Simulation summary

Crystal	Symmetry	Case	Functional	Result
ordered In0.5Ga0.5As	-	Ga recoil, single 14.3 eV PKA trajectory in CuAu-ordered zinc blende, 144-atom cell, T = 0 K, struck atom bonded to 4 As, kicked about 3° off [001] and 55° from the nearest bond, line passing 1.9 Å from the As atom 4.6 Å ahead	r2SCAN molecular dynamics	time at which the potential energy reaches its maximum 205.8 fs; PKA displacement at the potential energy maximum 4.44 Å; As–As distance of closest approach in the simulation cell 3.03 Å; d_min(As–Ga) reached in the cell 2.09 Å; d_min(As–In) reached in the cell 2.48 Å; Ga–Ga distance of closest approach in the simulation cell 2.02 Å
antimony tritelluride (Sb2Te3)	-	Te recoil, tetradymite structure, PKA bonded to 3 Sb, 140-atom supercell at 0 K, r2SCAN+rVV10 lattice, recoil along [0.09 0.91 -1 0.08], 16° from the nearest bond direction, impact parameter 0.8 Å with the Sb atom 2.9 Å ahead, single trajectory at 17.2 eV recoil energy	r2SCAN molecular dynamics	time at which the potential energy reaches its maximum 129.5 fs; PKA displacement at the potential energy maximum 2.34 Å; Sb–Sb distance of closest approach in the simulation cell 3.18 Å; d_min(Sb–Te) reached in the cell 2.00 Å; Te–Te distance of closest approach in the simulation cell 2.52 Å
gallium(III) nitride (GaN)	#186	Ga recoil, one trajectory in a 192-atom wurtzite supercell at 0 K, primary knock-on atom bound to 4 N and given 42.8 eV of kinetic energy, impulse approx. 3° from [0001] and 3° from aiming at a bonded neighbour, launch line offset 0.1 Å from the N atom 1.9 Å ahead	r2SCAN molecular dynamics	time at which the potential energy reaches its maximum 76.3 fs; PKA displacement at the potential energy maximum 1.97 Å; Ga–Ga distance of closest approach in the simulation cell 1.98 Å; d_min(Ga–N) reached in the cell 1.25 Å; N–N distance of closest approach in the simulation cell 1.36 Å
hafnium dioxide (HfO2)	-	O recoil, 192-atom baddeleyite supercell (monoclinic, a < b < c, β = 99°) at 0 K, recoiling atom bonded to 4 Hf, launched along [1 0.58 -0.25] 31° away from a bonded-neighbour direction, passing the O atom 2.8 Å ahead at 1.0 Å, one trajectory, recoil energy 35.7 eV	r2SCAN molecular dynamics	time at which the potential energy reaches its maximum 43.6 fs; PKA displacement at the potential energy maximum 4.49 Å; Hf–Hf distance of closest approach in the simulation cell 2.85 Å; d_min(Hf–O) reached in the cell 1.41 Å; O–O distance of closest approach in the simulation cell 1.40 Å
tungsten(IV) selenide (WSe2)	-	Se recoil, 2H stacking, PKA with 3 bonded W, 150-atom cell, 0 K, lattice from r2SCAN+rVV10, launched along [-1 0.24 0.76 0.03] (38° from a bonded neighbour), path 1.0 Å from the Se atom 3.1 Å in front, one trajectory with 27.1 eV recoil energy	r2SCAN molecular dynamics	time at which the potential energy reaches its maximum 99.5 fs; PKA displacement at the potential energy maximum 3.65 Å; Se–Se distance of closest approach in the simulation cell 1.82 Å; d_min(Se–W) reached in the cell 1.87 Å; W–W distance of closest approach in the simulation cell 2.73 Å
Si2N2O	-	recoiling Si atom, sinoite structure, axes c < b < a, bonded to 3 N and 1 O, 200-atom cell at 0 K, kicked along [0.15 0.22 -1], 48° from pointing at a bonded neighbour, on a line that passes 0.8 Å from the N atom 3.1 Å ahead, one trajectory after a recoil of 61.6 eV	r2SCAN molecular dynamics	time at which the potential energy reaches its maximum 71.3 fs; PKA displacement at the potential energy maximum 2.36 Å; N–N distance of closest approach in the simulation cell 1.07 Å; d_min(N–O) reached in the cell 1.52 Å; d_min(N–Si) reached in the cell 1.17 Å; O–O distance of closest approach in the simulation cell 2.31 Å
indium(III) phosphide (InP)	#216	P recoil, single 15.7 eV recoil along [0.17 -1 0.01] in a 144-atom cell at 0 K, 4-fold In coordination, launched 48° from the vector to a bonded neighbour, initial line of flight passing 1.7 Å from the In atom 4.6 Å ahead	r2SCAN molecular dynamics	time at which the potential energy reaches its maximum 139.8 fs; PKA displacement at the potential energy maximum 6.02 Å; In–In distance of closest approach in the simulation cell 2.67 Å; d_min(In–P) reached in the cell 1.96 Å; P–P distance of closest approach in the simulation cell 1.84 Å